GGA-PBEsol run on BiGaF6 (space group R-3) finished: ΔHf = -2.51 eV per atom
HSE run on LaScPd2 (space group P4/mmm) finished: calculated band-gap energy = 0.00 eV